Computed values

Calculations on an O atom (bonded to 1 Ga and 2 Zn at 1.83 to 1.91 Å) in low-density amorphous InGaZnO4 (5.53 g/cm³) (melt-quench model no. 7, without defects) with DFT (r2SCAN) (remark: such values missed their lab check; a learned potential made the glass) yield an electric quadrupole coupling constant C_Q of the O-17 nucleus of 5.33 MHz and a quadrupole asymmetry parameter η of 0.38.